Relaxed structures from a DFT study of interstitial Ga near the interface of amorphous SiO2 on amorphous InGaZnO4 (model 2)

They can include metastable forms and reference structures, such as a clean host or a free molecule. Learned potentials proposed many of the starting structures, and made any amorphous part.

A periodic cell (Ga21In20O150Si35Zn20, charge +1), relaxed in r2SCAN:
246
Lattice="11 0 0 0 11 0 0 0 26.7144" pbc="T T T"
O 6.994 1.481 0.034
In 0.067 9.017 0.037
Zn 9.027 1.058 0.152
In 8.613 6.107 0.15
O 3.504 8.96 0.185
Zn 10.678 3.475 0.609
O 6.68 3.975 0.703
O 6.733 7.038 0.853
O 6.892 9.634 0.955
O 9.805 10.495 0.989
Ga 2.584 10.502 1.109
Zn 2.68 7.478 1.229
O 9.81 7.69 1.236
Ga 4.914 4.443 1.266
Zn 6.143 0.396 1.444
O 4.155 6.053 1.639
O 9.431 2.361 1.666
Zn 2.282 2.564 1.704
O 4.277 0.041 1.769
O 1.432 9.173 1.809
O 1.007 4.034 2.047
O 9.052 5.246 2.043
O 1.658 0.855 2.135
Zn 10.826 6.447 2.345
In 8.602 9.205 2.277
Zn 10.546 0.757 2.428
O 3.881 3.45 2.467
In 7.884 3.41 2.598
O 1.663 6.81 2.838
In 5.757 7.036 2.768
O 6.552 1.826 3.13
In 2.877 5.204 3.434
O 6.671 5.116 3.549
O 7.675 7.681 3.547
Ga 4.531 10.268 3.456
O 8.922 10.842 3.526
Ga 1.63 8.583 3.628
O 3.536 8.752 3.684
Ga 8.525 5.939 3.809
O 6.337 10.168 3.771
Zn 4.801 2.334 3.941
In 0.013 3.667 3.869
O 0.13 1.656 4.189
Zn 1.867 0.807 4.281
O 10.226 6.523 4.312
O 9.023 4.029 4.383
O 4.427 6.363 4.408
Ga 7.338 0.644 4.451
O 3.828 0.663 4.455
O 0.899 10.016 4.606
Zn 10.065 0.119 5.144
O 1.551 4.614 5.099
O 4.367 3.752 5.228
Zn 6.897 8.699 5.18
Ga 5.71 5.154 5.273
O 1.762 7.771 5.502
Ga 3.684 7.778 5.518
O 8.606 1.381 5.632
O 5.022 9.049 5.987
O 6.619 6.742 6.094
O 8.324 9.607 6.124
O 6.146 1.008 6.185
Ga 2.742 3.573 6.17
In 0.218 6.324 6.184
O 2.341 1.761 6.289
O 6.906 4.2 6.406
In 4.271 0.101 6.515
In 9.019 3.268 6.452
Ga 1.056 9.482 6.462
O 10.956 10.978 6.921
O 3.959 6.685 7.036
O 9.467 5.314 7.052
O 2.676 9.851 7.241
Zn 7.881 0.38 7.292
Ga 7.669 5.789 7.313
Ga 0.859 1.478 7.443
Zn 6.203 2.634 7.371
O 10.911 3.055 7.424
O 10.855 8.299 7.439
Zn 5.562 7.747 7.511
Ga 9.032 8.832 7.613
O 2.893 4.101 7.897
O 8.065 2.26 8.144
O 1.062 6.051 8.208
O 8.158 7.392 8.347
Ga 2.975 5.957 8.383
O 4.416 0.613 8.586
Zn 0.098 4.434 8.814
O 8.358 10.122 8.807
Zn 3.348 2.475 8.886
O 1.664 1.419 9.094
O 5.413 3.027 9.064
O 7.176 5.217 9.06
O 5.399 8.732 9.074
Ga 0.656 7.808 9.246
In 3.521 9.707 9.173
O 2.565 7.729 9.545
Ga 8.598 2.68 9.848
O 4.17 5.747 9.823
Ga 8.694 6.159 9.807
Ga 5.65 4.632 9.945
O 0.502 9.569 10.036
Zn 9.818 10.555 10.051
O 9.971 1.492 10.155
O 9.476 4.371 10.168
O 10.3 7.068 10.219
In 7.007 8.929 10.338
In 5.236 1.307 10.484
Ga 0.7 1.965 10.539
O 1.025 3.813 10.79
O 3.644 2.617 10.862
O 7.357 2.13 11.125
Ga 3.706 7.077 11.144
O 3.494 10.593 11.063
O 7.87 7.098 11.183
O 6.085 10.606 11.355
O 8.72 9.725 11.544
Ga 2.721 3.922 11.66
O 5.901 4.724 11.771
In 1.568 10.104 11.752
Zn 10.55 4.654 11.935
O 5.308 7.859 11.883
O 0.907 1.092 12.12
O 2.982 5.682 12.243
In 9.653 7.932 12.253
O 2.71 8.264 12.278
In 7.631 0.384 12.475
Zn 6.931 3.376 12.687
O 10.786 6.294 12.835
In 6.689 6.399 12.791
In 4.398 9.641 12.783
Zn 1.468 7.04 13.177
O 0.305 9.053 13.309
O 2.565 3.419 13.427
O 6.184 1.828 13.502
O 8.089 4.732 13.531
O 10.345 3.462 13.62
O 8.167 7.575 13.838
O 2.443 10.482 13.809
O 9.007 0.755 13.861
In 0.948 2.09 13.917
O 5.614 10.469 14.22
In 3.462 5.062 14.275
O 5.278 6.201 14.425
Si 1.137 9.846 14.495
Si 9.179 4.102 14.586
Si 5.62 0.988 14.781
O 0.173 0.064 15.015
O 2.167 6.494 15.078
Si 9.528 0.001 15.159
O 4.16 1.534 15.243
O 8.94 9.522 15.328
Si 8.168 8.118 15.362
O 8.302 3.044 15.452
O 4.026 8.224 15.621
O 9.86 5.034 15.748
Si 5.3 7.224 15.72
O 1.647 2.472 15.756
O 6.605 8.132 15.812
O 1.435 8.906 15.767
O 6.604 1.166 16.074
Si 2.519 7.753 16.056
Si 3.172 2.404 16.159
O 3.882 3.978 16.179
O 9.198 0.805 16.514
Si 7.992 1.876 16.519
O 8.899 7.269 16.509
O 5.094 6.218 16.974
Si 9.404 5.855 17.074
Si 4.653 4.743 17.449
O 2.543 7.485 17.635
O 3.184 1.927 17.69
O 5.918 3.891 17.897
O 8.221 5.101 17.884
O 7.99 2.452 18.031
O 10.556 6.16 18.169
O 0.747 0.778 18.421
Si 7.411 3.868 18.527
O 3.643 4.831 18.681
Si 2.024 1.761 18.796
O 1.411 3.187 19.25
Si 2.561 7.91 19.195
O 9.864 9.759 19.259
O 2.962 9.454 19.437
Si 10.843 0.046 19.566
Si 10.85 6.538 19.723
O 1.115 7.532 19.787
O 2.881 1.074 19.996
O 3.628 7.048 20.033
O 7.401 3.957 20.143
Si 3.792 5.459 20.174
O 9.89 1.121 20.345
O 0.125 5.138 20.515
O 9.682 7.41 20.457
Si 2.54 10.588 20.524
Si 1.26 3.983 20.65
Si 9.285 8.976 20.601
O 0.942 10.51 20.646
O 5.253 5.277 20.779
O 7.691 9.016 20.969
O 2.653 4.726 21.051
Si 6.468 4.427 21.38
Si 9.353 0.583 21.785
O 0.966 2.839 21.76
O 9.798 9.975 21.839
O 7.73 0.507 21.904
O 3.189 10.416 21.969
O 5.802 3.133 22.102
Si 7.232 9.968 22.229
O 5.645 9.789 22.358
O 7.235 5.328 22.457
O 9.977 1.542 22.928
Si 4.382 10.529 23.021
Si 0.429 2.242 23.147
O 4.865 1.027 23.386
Si 5.238 2.572 23.477
O 9.591 4.908 23.45
O 8.731 7.307 23.466
Si 8.222 5.771 23.654
O 7.857 9.696 23.714
O 1.314 1.136 23.966
O 3.844 3.295 23.987
O 0.534 3.463 24.206
O 0.927 6.014 24.216
Si 8.859 8.625 24.398
O 3.847 9.878 24.392
Si 10.8 4.864 24.494
O 6.369 2.874 24.635
O 3.272 7.311 24.797
O 10.322 9.083 24.827
O 7.634 5.528 25.128
Si 2.049 6.381 25.318
Si 4.013 8.64 25.4
Si 3.273 3.456 25.473
O 5.606 8.381 25.516
Si 1.151 1.176 25.592
O 2.723 4.926 25.808
O 8.156 8.221 25.848
O 10.747 1.765 26.135
O 2.309 2.307 26.132
O 10.313 4.911 26.06
Si 6.3 2.852 26.239
O 1.548 10.754 26.246
O 4.623 3.21 26.466
O 1.336 7.116 26.56
Si 6.742 8.382 26.637

A periodic cell (Ga21In20O150Si35Zn20, charge +1), relaxed in r2SCAN:
246
Lattice="11 0 0 0 11 0 0 0 26.7144" pbc="T T T"
O 3.842 8.997 0.063
Zn 9.757 1.186 0.186
In 10.935 8.926 0.162
Zn 5.275 10.424 0.349
O 5.838 1.369 0.361
O 7.451 3.442 0.426
Zn 0.001 3.659 0.678
O 6.658 6.619 0.668
O 6.738 9.253 0.729
O 9.803 10.555 1.015
Zn 2.72 7.628 1.199
Ga 2.389 10.76 1.327
O 9.69 7.943 1.508
O 9.723 2.445 1.772
O 3.84 6.176 1.761
O 1.51 9.222 1.769
Ga 4.84 1.822 1.914
O 4.202 10.912 1.926
O 8.996 5.278 2.024
Zn 2.608 2.667 2.179
O 1.191 4.09 2.151
In 8.307 9.317 2.256
O 1.552 1.02 2.368
Zn 10.551 6.613 2.51
In 7.98 3.326 2.582
In 5.661 6.566 2.557
Zn 10.504 0.773 2.67
O 1.377 6.907 2.911
O 6.39 1.988 3.281
In 2.708 5.36 3.358
O 7.351 7.59 3.401
O 8.848 10.911 3.505
O 6.684 4.98 3.62
Ga 4.566 10.118 3.644
Ga 1.569 8.612 3.655
O 3.476 8.661 3.701
O 6.386 10.138 3.728
Ga 8.379 5.926 3.803
In 0.098 3.625 3.903
O 3.041 3.354 4.038
O 9.104 4.007 4.345
O 0.053 1.673 4.447
Ga 7.259 0.657 4.46
Zn 1.84 0.879 4.49
Zn 4.766 2.356 4.535
O 4.402 6.226 4.468
O 9.911 6.695 4.46
O 3.82 0.543 4.552
O 0.836 10.026 4.616
Zn 6.905 8.609 5.12
Zn 9.934 0.021 5.246
O 1.311 4.81 5.244
Ga 5.733 5.162 5.373
Ga 3.657 7.708 5.494
O 1.731 7.796 5.545
O 8.523 1.36 5.659
O 4.994 9.037 5.884
Ga 2.696 3.635 6.038
O 4.673 3.693 5.955
O 8.342 9.568 6.03
O 6.066 1.046 6.134
O 6.615 6.762 6.131
In 0.143 6.381 6.199
O 2.326 1.788 6.331
In 9.035 3.259 6.426
O 7.12 4.275 6.377
Ga 1.045 9.477 6.483
In 4.266 0.045 6.598
O 10.945 10.962 6.958
O 3.932 6.721 7.069
O 9.533 5.318 7.162
Zn 7.789 0.479 7.342
Zn 6.101 2.823 7.305
Ga 7.734 5.83 7.331
O 2.655 9.848 7.282
O 10.818 8.322 7.446
Ga 0.841 1.482 7.458
O 10.83 3.006 7.482
Zn 5.535 7.766 7.502
Ga 9.006 8.88 7.582
O 2.692 4.112 7.844
O 7.97 2.318 8.136
O 1.034 6.132 8.261
O 8.159 7.439 8.346
Ga 2.922 5.922 8.359
O 4.391 0.633 8.61
Zn 0.045 4.485 8.743
O 8.315 10.18 8.745
Zn 3.293 2.542 8.846
O 5.35 3.086 9.048
O 5.393 8.824 9.006
O 1.645 1.415 9.107
O 7.128 5.285 9.056
In 3.483 9.733 9.222
Ga 0.631 7.826 9.266
O 2.543 7.793 9.596
Ga 8.561 2.717 9.823
O 4.104 5.757 9.81
Ga 8.668 6.187 9.82
Ga 5.609 4.676 9.938
O 0.456 9.593 10.035
Zn 9.779 10.585 10.017
O 9.925 1.518 10.141
O 9.433 4.403 10.159
O 10.265 7.101 10.244
In 6.955 8.953 10.33
In 5.211 1.367 10.471
Ga 0.659 1.986 10.527
O 3.597 2.638 10.836
O 0.987 3.827 10.785
O 7.317 2.167 11.101
Ga 3.638 7.096 11.14
O 3.451 10.617 11.096
O 7.824 7.133 11.172
O 6.051 10.646 11.32
O 8.681 9.745 11.499
Ga 2.678 3.933 11.649
O 5.859 4.747 11.763
O 5.262 7.886 11.837
In 1.522 10.117 11.756
Zn 10.526 4.682 11.909
O 0.863 1.102 12.107
O 2.938 5.692 12.238
In 9.619 7.958 12.244
O 2.672 8.275 12.314
In 7.604 0.41 12.439
Zn 6.911 3.402 12.672
O 10.741 6.31 12.84
In 6.648 6.423 12.769
In 4.354 9.652 12.791
Zn 1.428 7.038 13.188
O 0.267 9.066 13.308
O 2.544 3.417 13.416
O 6.163 1.842 13.472
O 8.08 4.761 13.487
O 10.333 3.473 13.582
O 9.01 0.763 13.802
O 8.121 7.6 13.812
O 2.417 10.493 13.812
In 0.923 2.095 13.903
O 5.619 10.471 14.189
In 3.441 5.055 14.262
O 5.255 6.204 14.406
Si 9.17 4.123 14.54
Si 1.116 9.845 14.495
Si 5.61 0.992 14.75
O 0.152 0.062 15.006
Si 9.508 0.012 15.111
O 2.152 6.487 15.071
O 4.143 1.517 15.202
Si 8.148 8.13 15.34
O 8.88 9.552 15.286
O 8.28 3.059 15.384
O 4.015 8.225 15.605
O 1.63 2.441 15.747
O 9.863 5.041 15.704
Si 5.28 7.213 15.711
O 6.598 8.099 15.831
O 1.421 8.897 15.759
O 6.596 1.18 16.038
Si 2.51 7.747 16.046
Si 3.158 2.369 16.138
O 3.856 3.949 16.154
O 9.191 0.824 16.459
Si 7.99 1.893 16.46
O 8.952 7.303 16.452
Si 9.419 5.878 17.023
O 5.046 6.199 16.951
Si 4.643 4.709 17.413
O 2.545 7.46 17.619
O 3.204 1.855 17.658
O 5.935 3.874 17.806
O 8.201 5.144 17.796
O 8.029 2.477 17.962
O 10.564 6.156 18.134
O 0.784 0.713 18.44
Si 7.428 3.887 18.437
O 3.662 4.752 18.668
Si 2.073 1.688 18.794
O 1.465 3.123 19.219
Si 2.612 7.839 19.19
O 9.908 9.723 19.304
O 3.017 9.379 19.445
Si 10.901 10.992 19.604
Si 10.877 6.481 19.698
O 1.182 7.423 19.797
O 2.937 0.992 19.989
O 7.438 3.958 20.039
O 3.718 6.978 19.982
Si 3.811 5.385 20.159
O 9.992 1.061 20.439
O 0.103 5.051 20.449
O 9.736 7.362 20.459
Si 2.599 10.508 20.537
Si 1.27 3.932 20.605
Si 9.359 8.925 20.649
O 1.005 10.425 20.66
O 5.227 5.1 20.811
O 2.624 4.727 21.021
O 7.771 9.005 21.013
Si 6.592 4.446 21.322
O 1.021 2.78 21.71
Si 9.525 0.507 21.898
O 9.904 9.879 21.913
O 3.221 10.304 21.996
O 7.911 0.479 22.064
O 7.411 5.551 22.142
O 6.224 3.182 22.252
O 5.736 9.947 22.258
Si 7.33 9.957 22.275
Si 4.465 10.641 22.943
O 10.21 1.422 23.042
O 4.72 1.213 23.131
Si 0.608 2.249 23.16
O 9.607 4.813 23.388
O 8.964 7.266 23.422
Si 5.406 2.614 23.497
Si 8.296 5.778 23.465
O 7.83 9.54 23.775
O 1.622 1.27 23.98
O 4.201 3.611 23.985
O 0.652 3.546 24.123
O 0.805 6.136 24.226
Si 10.809 4.867 24.444
Si 8.923 8.528 24.431
O 4.217 10.009 24.417
O 3.089 7.576 24.569
O 6.446 2.424 24.754
O 7.499 5.438 24.812
O 10.298 9.158 24.937
Si 1.996 6.564 25.227
Si 4.139 8.611 25.227
O 5.651 8 25.275
Si 3.648 3.854 25.491
Si 1.65 1.458 25.599
O 2.8 5.204 25.665
O 8.243 7.895 25.809
O 2.772 2.58 26.02
O 10.284 4.853 26.013
O 0.252 2.05 26.205
O 1.98 0.047 26.297
Si 6.22 2.789 26.307
Si 6.761 7.943 26.447
O 4.968 3.827 26.453
O 1.359 7.282 26.531
In 8.313 5.423 26.694

A periodic cell (Ga21In20O150Si35Zn20, charge +1), relaxed in r2SCAN:
246
Lattice="11 0 0 0 11 0 0 0 26.7144" pbc="T T T"
O 7.588 3.709 0.005
In 0.12 8.941 0.047
Zn 9.015 1.025 0.172
O 3.594 8.957 0.189
Zn 10.476 3.45 0.594
O 6.731 6.889 0.741
Zn 5.906 0.078 0.91
O 6.901 9.437 0.945
O 9.822 10.447 0.929
Ga 2.585 10.52 1.122
Zn 2.832 7.435 1.255
O 9.934 7.652 1.288
Zn 2.096 2.692 1.637
O 9.362 2.276 1.734
Ga 5.069 4.152 1.657
O 4.269 0.03 1.778
O 4.216 6.004 1.751
O 1.48 9.185 1.804
O 0.747 4.181 1.996
O 8.916 5.221 1.992
O 1.633 0.909 2.11
Zn 10.97 6.258 2.123
In 8.697 9.099 2.201
Zn 10.586 0.746 2.371
In 7.665 3.45 2.359
O 3.554 3.49 2.544
In 5.897 6.831 2.7
O 1.727 6.827 2.862
O 6.61 1.896 3.328
In 2.978 5.28 3.509
O 7.689 7.686 3.503
Ga 4.6 10.349 3.49
O 9.097 10.725 3.487
Ga 1.663 8.599 3.605
O 3.553 8.856 3.734
O 6.783 5.227 3.818
Ga 8.588 5.881 3.776
O 6.39 10.157 3.811
In 10.971 3.698 3.872
Ga 7.564 0.58 4.179
Zn 1.923 0.85 4.192
O 0.185 1.698 4.209
O 10.306 6.383 4.245
O 9.008 3.966 4.361
O 4.514 6.5 4.439
O 3.842 0.692 4.496
Zn 5.139 2.256 4.534
O 0.941 10.042 4.596
Zn 10.151 0.191 5.14
O 1.562 4.628 5.086
O 4.355 3.904 5.238
Zn 6.893 8.698 5.167
Ga 5.712 5.296 5.399
O 1.77 7.798 5.503
Ga 3.705 7.878 5.518
O 8.54 1.299 5.603
O 5.027 9.133 6.049
In 0.238 6.35 6.13
Ga 2.742 3.618 6.182
O 6.637 6.844 6.215
O 8.274 9.613 6.153
O 5.924 1.285 6.269
O 2.379 1.807 6.337
In 8.916 3.256 6.369
Ga 1.058 9.502 6.446
O 6.882 4.279 6.516
In 4.193 0.157 6.584
O 10.97 0.001 6.919
O 3.953 6.718 7.021
O 9.478 5.327 7.057
Zn 7.796 0.395 7.232
O 10.851 3.064 7.295
O 2.654 9.854 7.276
Ga 0.846 1.524 7.422
Ga 7.693 5.841 7.385
O 10.839 8.324 7.417
Zn 6.165 2.742 7.522
Zn 5.53 7.813 7.551
Ga 9.023 8.873 7.626
O 2.924 4.139 7.906
O 8.051 2.273 8.126
O 1.039 6.061 8.144
Ga 2.962 5.996 8.378
O 8.209 7.424 8.415
Zn 10.895 4.513 8.616
O 4.367 0.621 8.666
O 8.325 10.168 8.803
Zn 3.317 2.512 8.926
O 1.617 1.489 9.083
O 7.166 5.266 9.124
O 5.368 8.73 9.144
O 5.385 3.059 9.201
Ga 0.635 7.825 9.225
In 3.491 9.709 9.212
O 2.532 7.723 9.515
Ga 8.582 2.689 9.838
O 4.164 5.789 9.827
Ga 8.701 6.19 9.867
Ga 5.642 4.686 10.009
O 0.503 9.596 10.006
Zn 9.817 10.584 10.028
O 9.961 1.515 10.145
O 9.48 4.386 10.121
O 10.327 7.072 10.251
In 7.02 8.963 10.341
In 5.173 1.301 10.563
Ga 0.68 2.005 10.556
O 3.562 2.573 10.909
O 1.012 3.821 10.868
O 7.364 2.158 11.139
O 3.482 10.586 11.104
Ga 3.697 7.073 11.163
O 7.864 7.134 11.221
O 6.089 10.613 11.376
O 8.736 9.747 11.531
Ga 2.693 3.91 11.709
O 5.86 4.746 11.833
In 1.539 10.112 11.755
Zn 10.562 4.68 11.922
O 5.279 7.853 11.934
O 0.881 1.091 12.123
O 2.665 8.255 12.248
O 2.976 5.676 12.262
In 9.642 7.958 12.289
In 7.647 0.411 12.461
Zn 6.919 3.383 12.708
In 6.683 6.419 12.826
In 4.367 9.619 12.82
O 10.748 6.301 12.864
Zn 1.455 7.008 13.161
O 0.286 9.066 13.305
O 6.149 1.815 13.482
O 2.574 3.409 13.476
O 8.095 4.755 13.499
O 10.344 3.472 13.605
O 9.033 0.76 13.836
O 2.443 10.457 13.811
In 0.931 2.095 13.921
O 8.149 7.603 13.862
O 5.587 10.456 14.239
In 3.486 5.055 14.287
O 5.294 6.189 14.464
Si 1.131 9.835 14.498
Si 9.175 4.116 14.56
Si 5.601 0.979 14.778
O 0.177 0.054 15.018
O 2.163 6.486 15.042
Si 9.534 0.012 15.147
O 4.152 1.531 15.264
O 8.907 9.553 15.336
O 8.272 3.048 15.386
Si 8.164 8.136 15.39
O 4.022 8.21 15.626
O 9.843 5.032 15.737
O 1.618 2.42 15.773
Si 5.298 7.213 15.757
O 1.425 8.885 15.761
O 6.609 8.111 15.871
O 6.615 1.154 16.045
Si 2.509 7.73 16.035
Si 3.144 2.385 16.177
O 3.828 3.972 16.186
O 9.218 0.841 16.486
Si 7.994 1.887 16.471
O 8.957 7.3 16.503
O 5.063 6.205 17.002
Si 9.377 5.853 17.059
Si 4.61 4.724 17.453
O 2.511 7.412 17.602
O 3.171 1.918 17.712
O 8.121 5.136 17.787
O 5.87 3.843 17.854
O 8.002 2.478 17.97
O 10.501 6.079 18.196
O 0.746 0.764 18.448
Si 7.375 3.872 18.453
O 3.606 4.815 18.686
Si 2.031 1.731 18.838
Si 2.519 7.883 19.147
O 1.43 3.155 19.309
O 2.916 9.435 19.328
O 9.842 9.752 19.284
Si 10.841 0.024 19.588
Si 10.826 6.508 19.73
O 1.071 7.528 19.736
O 2.89 1.013 20.023
O 3.579 7.051 20.019
O 7.393 3.936 20.056
Si 3.787 5.469 20.166
O 9.917 1.11 20.386
O 0.155 5.134 20.544
O 9.664 7.388 20.461
Si 2.537 10.508 20.493
Si 9.284 8.957 20.632
O 0.942 10.455 20.647
Si 1.287 3.978 20.694
O 5.282 5.341 20.688
O 7.699 9.012 21.019
O 2.687 4.719 21.08
Si 6.494 4.48 21.283
Si 9.386 0.564 21.825
O 0.993 2.856 21.822
O 7.762 0.504 21.947
O 9.818 9.952 21.865
O 3.201 10.182 21.905
O 5.795 3.236 22.046
O 7.38 5.43 22.206
Si 7.269 9.967 22.288
O 5.69 9.772 22.427
O 10.033 1.495 22.976
Si 4.36 10.491 22.962
O 4.686 1.061 23.076
Si 0.458 2.241 23.201
O 8.852 7.397 23.338
Si 5.227 2.534 23.355
O 9.64 4.985 23.424
Si 8.273 5.878 23.468
O 7.913 9.72 23.774
O 1.393 1.184 24.023
O 3.941 3.305 24.033
O 0.473 3.449 24.268
O 1.008 5.973 24.277
O 6.431 2.569 24.447
Si 8.945 8.626 24.39
O 3.896 9.93 24.407
Si 10.814 4.889 24.503
O 7.486 5.683 24.834
O 3.296 7.34 24.784
O 10.405 9.076 24.837
Si 2.149 6.342 25.359
Si 4.059 8.653 25.382
O 5.657 8.376 25.452
Si 1.262 1.23 25.649
Si 3.506 3.478 25.564
O 8.244 8.127 25.814
O 2.89 4.934 25.854
Si 6.528 2.735 26.038
O 10.277 4.944 26.051
O 10.852 1.768 26.244
O 2.458 2.351 26.194
O 1.644 10.779 26.246
O 4.918 3.225 26.461
Si 6.807 8.241 26.549
O 6.968 1.268 26.648
O 1.444 7.057 26.626
In 8.384 5.742 26.687

A periodic cell (Ga21In20O150Si35Zn20, charge +1), relaxed in r2SCAN:
246
Lattice="11 0 0 0 11 0 0 0 26.7144" pbc="T T T"
O 7.236 1.694 0.087
In 8.566 5.892 0.117
Zn 9.159 1.192 0.179
O 7.324 4.131 0.544
Zn 4.971 10.231 0.609
Zn 10.8 3.531 0.657
O 6.732 6.845 0.676
O 6.725 9.39 0.701
O 9.735 10.533 0.977
Zn 2.656 7.638 1.226
O 9.675 7.753 1.209
Ga 2.06 10.67 1.407
Ga 6.042 1.15 1.531
Zn 2.367 2.6 1.729
O 3.928 6.295 1.688
O 9.562 2.472 1.832
O 1.274 9.095 1.841
O 3.762 10.738 2.001
O 1.055 4.099 2.075
In 8.391 9.249 2.138
O 9.124 5.384 2.163
O 1.347 1.071 2.317
Zn 10.68 6.614 2.405
In 5.729 6.632 2.526
Zn 10.343 0.794 2.611
In 7.955 3.568 2.583
O 3.661 3.355 2.853
O 1.458 6.814 2.954
O 6.577 2.013 3.217
In 2.837 5.243 3.181
O 7.431 7.692 3.399
O 8.806 10.811 3.512
O 6.759 5.099 3.642
Ga 4.414 10.183 3.636
Ga 1.522 8.521 3.732
O 6.243 10.229 3.739
In 0.051 3.603 3.827
O 3.41 8.669 3.813
Ga 8.477 6.059 3.888
Zn 4.702 2.38 4.116
O 9.141 4.125 4.436
O 4.419 6.239 4.407
Ga 7.265 0.657 4.476
Zn 1.773 0.871 4.456
O 0.009 1.671 4.453
O 10.029 6.849 4.47
O 3.757 0.644 4.559
O 0.828 10.002 4.65
O 1.535 4.644 5.073
Zn 6.861 8.694 5.09
Zn 9.937 0.002 5.228
Ga 5.697 5.16 5.326
Ga 3.666 7.678 5.482
O 8.542 1.37 5.64
O 4.513 3.653 5.612
O 1.717 7.755 5.612
O 4.99 9.034 5.935
O 6.639 6.767 6.085
O 8.306 9.6 6.065
O 6.106 1.01 6.18
Ga 2.71 3.65 6.183
In 0.169 6.343 6.183
O 2.29 1.832 6.32
In 9.023 3.269 6.429
O 6.994 4.245 6.391
Ga 1.029 9.481 6.513
In 4.26 0.081 6.568
O 3.975 6.662 7.038
O 10.926 10.976 6.972
O 9.493 5.331 7.114
Zn 7.812 0.445 7.326
Zn 6.111 2.731 7.279
Ga 7.692 5.817 7.314
O 2.645 9.885 7.281
Ga 0.814 1.5 7.454
O 10.847 3.055 7.48
Zn 5.558 7.776 7.477
O 10.802 8.329 7.472
Ga 8.986 8.862 7.589
O 2.763 4.14 7.937
O 8 2.303 8.127
O 1.031 6.104 8.208
Ga 2.941 5.992 8.388
O 8.13 7.428 8.352
O 4.395 0.633 8.601
Zn 0.075 4.477 8.801
O 8.312 10.16 8.771
Zn 3.301 2.513 8.885
O 5.359 3.079 9.008
O 5.381 8.773 9.029
O 1.636 1.431 9.103
O 7.158 5.244 9.051
Ga 0.618 7.825 9.246
In 3.497 9.724 9.198
O 2.537 7.753 9.545
Ga 8.571 2.71 9.817
O 4.153 5.784 9.815
Ga 8.672 6.173 9.81
Ga 5.625 4.66 9.924
O 0.458 9.579 10.047
Zn 9.781 10.574 10.023
O 9.931 1.509 10.149
O 9.45 4.389 10.171
O 10.279 7.069 10.231
In 6.967 8.938 10.327
In 5.246 1.363 10.451
Ga 0.658 1.987 10.535
O 1.004 3.829 10.792
O 3.647 2.649 10.855
O 7.322 2.156 11.093
Ga 3.682 7.094 11.143
O 3.456 10.612 11.07
O 7.846 7.12 11.176
O 6.056 10.636 11.313
O 8.687 9.734 11.514
Ga 2.7 3.933 11.657
O 5.889 4.747 11.749
In 1.534 10.126 11.749
Zn 10.533 4.676 11.929
O 5.291 7.89 11.854
O 0.881 1.114 12.114
O 2.964 5.697 12.234
In 9.635 7.951 12.244
O 2.689 8.278 12.277
In 7.599 0.394 12.451
Zn 6.92 3.4 12.667
O 10.768 6.313 12.838
In 6.675 6.418 12.778
In 4.367 9.661 12.773
Zn 1.446 7.063 13.186
O 0.292 9.069 13.308
O 2.553 3.44 13.425
O 6.178 1.847 13.475
O 8.079 4.747 13.515
O 10.329 3.466 13.599
O 8.986 0.728 13.832
O 8.162 7.582 13.83
O 2.434 10.5 13.798
In 0.936 2.108 13.913
O 5.614 10.487 14.179
In 3.452 5.091 14.262
O 5.27 6.235 14.401
Si 1.131 9.865 14.49
Si 9.167 4.107 14.569
Si 5.612 1.003 14.75
O 0.166 0.088 14.995
O 2.167 6.525 15.08
Si 9.521 10.994 15.134
O 4.15 1.549 15.203
O 8.973 9.503 15.325
O 8.288 3.041 15.42
Si 8.178 8.111 15.359
O 4.032 8.258 15.594
O 1.647 2.491 15.748
O 9.861 5.024 15.734
Si 5.302 7.254 15.7
O 6.612 8.153 15.802
O 1.437 8.933 15.765
O 6.591 1.165 16.044
Si 3.18 2.432 16.126
O 3.897 4.003 16.139
Si 2.53 7.788 16.052
O 9.186 0.8 16.483
Si 7.982 1.87 16.486
O 8.894 7.247 16.504
O 5.094 6.242 16.948
Si 9.427 5.841 17.07
Si 4.667 4.76 17.418
O 2.582 7.538 17.631
O 3.223 1.978 17.66
O 5.942 3.914 17.845
O 8.265 5.08 17.9
O 7.986 2.432 17.997
O 10.605 6.148 18.139
O 0.814 0.788 18.387
Si 7.422 3.848 18.505
O 3.656 4.839 18.648
Si 2.076 1.784 18.775
Si 2.611 7.926 19.202
O 9.951 9.774 19.218
O 1.44 3.183 19.269
Si 10.922 0.058 19.54
O 3.04 9.457 19.477
Si 10.898 6.53 19.696
O 1.162 7.529 19.774
O 2.959 1.093 19.948
O 3.681 7.048 20.014
O 7.4 3.873 20.115
Si 3.833 5.457 20.145
O 9.989 1.128 20.346
O 9.714 7.41 20.39
O 0.171 5.139 20.508
Si 9.348 8.98 20.543
Si 2.615 10.628 20.523
O 1.018 10.533 20.628
Si 1.31 3.986 20.668
O 5.301 5.257 20.715
O 7.75 9.075 20.871
O 2.702 4.738 21.04
Si 6.506 4.417 21.351
Si 9.485 0.56 21.786
O 1.063 2.857 21.808
O 9.877 9.937 21.805
O 7.864 0.543 21.901
O 3.234 10.56 21.988
Si 7.297 10.017 22.14
O 5.832 3.187 22.161
O 5.702 9.938 22.188
O 7.346 5.383 22.305
O 10.163 1.438 22.959
Si 4.483 10.622 22.98
Si 0.564 2.222 23.196
O 8.892 7.321 23.316
O 9.646 4.879 23.415
O 4.969 1.079 23.481
Si 8.309 5.808 23.526
Si 5.358 2.636 23.584
O 7.852 9.645 23.628
O 1.502 1.199 24.074
O 4.003 3.359 24.174
O 0.539 3.427 24.262
O 0.945 5.966 24.261
Si 8.92 8.617 24.285
O 4.018 9.809 24.289
Si 10.814 4.831 24.502
O 6.564 2.952 24.645
O 3.236 7.244 24.642
O 10.345 9.168 24.754
O 7.658 5.622 24.965
O 5.693 8.082 25.208
Si 4.12 8.479 25.179
Si 2.079 6.346 25.344
Si 1.331 1.28 25.693
Si 3.566 3.548 25.716
O 8.246 8.14 25.722
O 2.783 4.95 25.916
O 10.312 4.888 26.068
O 10.926 1.855 26.264
O 2.527 2.354 26.306
Si 6.553 3.123 26.256
O 1.604 10.815 26.342
Si 6.776 8.112 26.387
O 1.371 7.204 26.523
O 4.928 3.298 26.61
O 3.752 8.879 26.707
In 10.938 8.976 26.704
